[DFT-r2SCAN] double perovskite Sr2AlTaO6 (Fm-3m): incompressibility = 188 GPa
[r²SCAN+U] LaMoO4 (P21/c): incompressibility = 124 GPa
[DFT-r2SCAN] AcNiO3 (Pm-3m, cubic): incompressibility = 190 GPa
[DFT-r2SCAN] Ba7CaO8 (Fm-3m, cubic): incompressibility = 78 GPa
[DFT-r2SCAN] RuRh (C2/m): incompressibility = 309 GPa
[DFT-r2SCAN] C15b CaMgNi4: incompressibility = 117 GPa
[DFT-r2SCAN] Bi2Ge4O11 (P4_2/m, tetragonal): incompressibility = 34 GPa
[r²SCAN+rVV10] CsHf2ZrTiN5 (R3m, rhombohedral): incompressibility = 177 GPa